TiPt8 (I4/mmm, #139) / PBEsol / E_f -0.47 eV/atom